{"compound": "AsGa6N2P2Sb", "space_group": "P1", "method": "r2SCAN-L", "calculated bandgap energy [eV]": 0.00}
{"compound": "AlGaGe2Ta8", "space_group": "P422", "system": "(001) plane strained biaxially by -1.2%", "method": "GGA-PBEsol", "calculated bandgap energy [eV]": 0.00}
{"compound": "LuScN2", "space_group": "Cmmm", "method": "SCAN", "calculated bandgap energy [eV]": 0.16}
{"compound": "Pb4SnSTe4", "space_group": "R-3m", "system": "+2% biaxial strain in the (10-10) plane", "method": "GW (G₀W₀@r2SCAN)", "calculated bandgap energy [eV]": 0.39}